{"formula": "m-HfO2", "case": "Sc_Hf–Cu_i center, charge +1, spin 1/2, about C1 symmetry, nucleus: O with 1 Cu at 1.93 Å and 3 Hf at 2.15 to 2.21 Å, 1.93 Å from the atom with the most spin", "xc": "r²SCAN on HSE06 geometries", "¹⁷O nuclear quadrupole coupling e²Qq/h [MHz]": -3.36, "local spin population from Voronoi analysis [electrons]": 0.100}
{"formula": "α-Al2O3", "sg": "R-3c", "case": "Rh on Al's site, charge +1, spin 1/2, about C1 symmetry, nucleus: O with 3 Al at 1.89 to 2.05 Å and 1 Rh at 1.98 Å, 1.98 Å from the atom with the most spin, mean of 2 alike", "xc": "r²SCAN on HSE06 geometries", "¹⁷O nuclear quadrupole coupling e²Qq/h [MHz]": -4.12, "local spin population from Voronoi analysis [electrons]": 0.023}